Simulation summary

Calculations on boron subphosphide (space group R-3m, rhombohedral) with DFT-LDA yield an average volume per atom of 8.5 Å³ per atom.
With DFT (PBEsol), we obtain for Pb3Sn2TiO9 (space group Pm, monoclinic) (biaxially strained by +1.6% in the (001) plane, cell otherwise fixed) a calculated band gap E_g of 1.50 eV.
Calculations on InGaAlN3 (space group Cc, monoclinic) (uniaxial strain ε = -0.8% along [010]) with DFT (PBE) yield a ΔE vs. the undeformed cell of 0.608 meV/atom and an axial stress under uniaxial loading (tensile positive) of -1.879 GPa.
With DFT (PBEsol), we obtain for Y3TiN4 (space group Pm-3m, cubic) an electronic density of states near the Fermi level (within about 0.2 eV) of 0.205 states/eV per atom.